Calculated properties

* interstitial O in amorphous In-Ga oxide (In:Ga = 2:1), charge -2, as an oxide ion, with O bonded to In at 2.12 Å, In at 2.12 Å, In at 2.18 Å, In at 2.39 Å: r²SCAN (remark: a learned potential made the glass) highest harmonic frequency from a partial Hessian of the defect atoms only 515 cm⁻¹, Bader charge on that O atom -1.30 e
* Cl dopant at the O site of amorphous Ga-Zn-O with cation ratio Ga:Zn = 1:1, charge -1, as a chloride ion, with two electrons trapped near it, with Cl bonded to Ga at 2.41 Å, Zn at 2.48 Å, Zn at 2.51 Å: r²SCAN (remark: a learned potential made the glass) highest harmonic frequency from a partial Hessian of the defect atoms only 253 cm⁻¹, Bader charge on that Cl atom -0.69 e
* F dopant at the O site of amorphous Ga-Zn-O with cation ratio Ga:Zn = 1:2, charge -1, as a fluoride ion, with two electrons trapped near it, with F bonded to Ga at 1.85 Å, Zn at 2.22 Å, Zn at 2.40 Å: r²SCAN (remark: a learned potential made the glass) highest harmonic frequency from a partial Hessian of the defect atoms only 463 cm⁻¹, Bader charge on that F atom -0.80 e
* a-InGaZnO4 with interstitial O, charge -2, as an oxide ion, with O bonded to Ga at 1.88 Å, Ga at 1.88 Å, In at 2.08 Å: r²SCAN (remark: a learned potential made the glass) highest harmonic frequency from a partial Hessian of the defect atoms only 654 cm⁻¹, Bader charge on that O atom -1.31 e
* F on O's site in amorphous In-Ga-Zn oxide (In:Ga:Zn = 2:1:2), charge +1, as a fluoride ion, with F bonded to Ga at 1.83 Å, Ga at 2.21 Å, In at 2.28 Å: r²SCAN (remark: a learned potential made the glass) highest harmonic frequency from a partial Hessian of the defect atoms only 527 cm⁻¹, Bader charge on that F atom -0.79 e
* interstitial Cl in amorphous In-Ga-Zn oxide (In:Ga:Zn = 2:3:1), charge -1, as a chloride ion, with Cl bonded to In at 2.57 Å, In at 2.65 Å, In at 2.76 Å: r²SCAN (remark: a learned potential made the glass) highest harmonic frequency from a partial Hessian of the defect atoms only 247 cm⁻¹, Bader charge on that Cl atom -0.65 e
* interstitial Cl in amorphous In-Ga-Zn oxide (In:Ga:Zn = 3:1:1), charge -1, as a chloride ion, with Cl bonded to Ga at 2.47 Å, In at 2.68 Å, In at 2.92 Å: r²SCAN (remark: a learned potential made the glass) highest harmonic frequency from a partial Hessian of the defect atoms only 234 cm⁻¹, Bader charge on that Cl atom -0.68 e